Calculated properties

Q: What does PBEsol give for LaLuN₂ (P4/mmm)?
A: The bulk modulus is 148 GPa.

Q: What does HISS give for Sc₄Bi₂PSe (P4/mmm)?
A: The bulk modulus is 81 GPa.

Q: What does PET-OMAD-S (machine-learned potential) give for YAg₂Si₂ (I4/mmm)?
A: The bulk modulus is 105 GPa.

Task: estimate the SevenNet-0 (machine-learned potential) result for GeSi₇C₂ (R3m).
Answer: bulk modulus 103 GPa

Task: estimate the r2SCAN result for AuTl (Pnma).
Answer: bulk modulus 51 GPa

Q: What does PET-OMat-S (machine-learned potential) give for Nb₆Cu₇ (R-3m)?
A: The bulk modulus is 158 GPa.

Q: What does MACE-MPA-0 (machine-learned potential) give for Zr₃Mo₃Ge₂Si (P-62m)?
A: The bulk modulus is 187 GPa.

Q: What does PET-OMat-S (machine-learned potential) give for SrCo₂Ga₂ (Fddd)?
A: The bulk modulus is 72 GPa.